r2SCAN+rVV10 with HSE06 band edges run on K4GeSe4 (space group P-43n), Se vacancy, site 24i at 0.1 0.35 0.61 (remark: further charges may be stable) finished: emission FWHM at 300 K for electron capture in charge state +1 = 0.50 eV
r2SCAN+rVV10 run on FeC6H2O4N2·2H2O (space group P-1, #2), (110) surface, terminated by 2 H over O and FeC6H2O4N2 finished: calculated surface gap = 0.29 eV
r2SCAN+rVV10 with HSE06 band edges run on Al2BiSe4 (space group P4/nnc, #126), O_Se finished: number of unpaired spins in charge state +1 = 1, number of unpaired spins in charge state 0 = 0.00
HSE06 hybrid DFT run on Ga7BN8 (space group Cm, #8), V_Ga, crystallographic site 4b, atomic coordinates (0.34, 0.24, 0.17) finished: zero-phonon line for electron capture in charge state +1 = 1.78 eV, reorganisation energy λ for electron capture by a centre of charge +1 = 0.96 eV, average phonon energy for electron capture in charge state +1 = 137 meV, lower limit on the Huang–Rhys factor for electron capture by a center of charge +1 = 7.0, classical barrier for nonradiative electron capture in the +1 charge state = 0.18 eV
HSE06 hybrid DFT run on ordered AgBSe1.5S0.5 (space group C2, #5), (001) surface, terminated by a half layer of S over B, from the bulk band edges finished: VBM depth below vacuum = 6.20 eV
HSE06 hybrid DFT run on monoclinic hafnium oxide, In_Hf-H_i complex finished: association energy for In_Hf^{×} + H_i^{•} ⇌ (In_Hf-H_i)^{•} (energy released on pairing) = 0.29 eV, association energy for In_Hf′ + H_i^{•} ⇌ (In_Hf-H_i)^{×} (energy released on pairing) = 0.48 eV, association energy for In_Hf′ + H_i′ ⇌ (In_Hf-H_i)′′ (energy released on pairing) = -0.13 eV
r2SCAN+rVV10 run on C7H7N2O8Pr (space group P-1, #2) finished: average volume per atom = 10.1 Å3/atom
r2SCAN with HSE06 band edges run on α-terbium(III) sulfide, O_S, 4c position, (x, y, z) = (0.27, 0.25, 0.2), growth chemical potentials minimizing the defect's E_form finished: formation energy at the VBM for charge state +2 = 1.41 eV, formation energy at the VBM for charge state 0 = 1.25 eV
r2SCAN+rVV10 with HSE06 band edges run on RbPaS3 (space group Pm-3m), Pa vacancy, in the growth that favours it most finished: formation energy at the VBM for charge state +1 = 2.80 eV, formation energy at the VBM for charge state 0 = 3.28 eV, formation energy at the VBM for charge state -1 = 4.00 eV, formation energy at the VBM for charge state -2 = 5.21 eV, formation energy at the VBM for charge state -3 = 6.25 eV, formation energy at the VBM for charge state -5 = 7.94 eV
r2SCAN+rVV10 with HSE06 band edges run on B4 magnesium selenide, Br_Se finished: (+1/0) level relative to the valence band maximum = 3.62 eV, (+1/0) level's depth below the conduction band minimum = 0.07 eV
r2SCAN meta-GGA run on ZnPtSc2 (space group Fm-3m, #225), (110) surface, terminated by ZnPtSc2 over ZnPtSc2 finished: out-of-plane displacement of outer scandium atoms (positive away from the slab centre) = 0.07 Å, out-of-plane displacement of outer platinum atoms (positive away from the slab centre) = -0.34 Å, out-of-plane displacement of outer zinc atoms (positive away from the slab centre) = 0.00 Å
r2SCAN with HSE06 band edges run on scheelite-type rubidium periodate, V_O (remark: further charges may be stable) finished: (+1/0) level relative to the valence band maximum = 1.21 eV, (+1/0) level's depth below the conduction band minimum = 3.35 eV
r2SCAN meta-GGA run on Ti0.25Hf0.75B2 (space group P6/mmm, #191), random alloy finished: ΔHf = -1.06 eV/atom
r2SCAN meta-GGA run on Mg2V4O9 (space group C2/c), (10-1) surface, ending in 2 O over O finished: local magnetic moment of the topmost V atoms = 0.89 μB
DD-RSH-CAM run on 4H-silicon carbide (space group P63mc, #186), Fe_C, 2a position with (x, y, z) = (0, 0, 0.19) finished: zero-phonon line for electron capture in charge state +2 = 1.76 eV, reorganisation energy λ for electron capture by a centre of charge +2 = 0.40 eV, average phonon energy for electron capture in charge state +2 = 67 meV, lower limit on the Huang–Rhys factor for electron capture by a center of charge +2 = 6.0, classical barrier for nonradiative electron capture in the +2 charge state = 1.17 eV, photoluminescence peak energy for radiative recombination of a conduction-band electron with the defect in charge state +2 = 1.36 eV
r2SCAN with HSE06 band edges run on Al2GaAs3 (space group Cc, #9), As_Al, under growth conditions most conducive to the defect, on the 4a site at (0.5, 0.08, 0.5) finished: formation energy at the VBM for charge state +2 = 0.04 eV, formation energy at the VBM for charge state +1 = 0.64 eV, formation energy at the VBM for charge state 0 = 1.69 eV, formation energy at the VBM for charge state -1 = 3.70 eV, formation energy at the VBM for charge state -2 = 5.87 eV, formation energy at the VBM for charge state -3 = 8.42 eV
r2SCAN meta-GGA run on Rb5InPb8 (space group R-3m), (01-12) surface, ending in RbPb over Rb finished: out-of-plane displacement of outer rubidium atoms (positive away from the slab centre) = -0.30 Å, out-of-plane displacement of outer lead atoms (positive away from the slab centre) = 0.00 Å
r2SCAN meta-GGA run on ScGa(BO3)2 (space group R-3), (01-12) surface, ending in BO over 2 O finished: calculated surface gap = 4.29 eV
HSE06 hybrid DFT run on CdCu2SiTeSe3 (space group Cm, #8), (110) surface, terminated by a half layer of Cd over Se, from the bulk band edges finished: VBM depth below vacuum = 5.53 eV
r2SCAN+rVV10 with HSE06 band edges run on 2H-tungsten ditelluride (space group P63/mmc, #194), N_Te finished: number of unpaired spins in charge state 0 = 1, number of unpaired spins in charge state -1 = 0.00
HSE06 hybrid DFT run on wurtzite AlN (space group P63mc), Be on Al's site next to Y on Al's site finished: (0/−1) level relative to the valence band maximum = 1.13 eV, (0/−1) level's depth below the conduction band minimum = 4.47 eV
HSE06 hybrid DFT run on BiLa3O7 (space group Cmcm, #63), (110) surface, terminated by a half layer of O over 3 O, from the bulk band edges finished: electron affinity χ = 3.71 eV
r2SCAN+U run on YTi0.25V0.75O3 (space group Pnma), random alloy finished: ΔHf = -3.37 eV/atom
r2SCAN meta-GGA run on β-NaFeO2-type magnesium silicon nitride, (100) surface, terminated by N over MgSi, N and N finished: surface energy σ = 2.11 J/m^2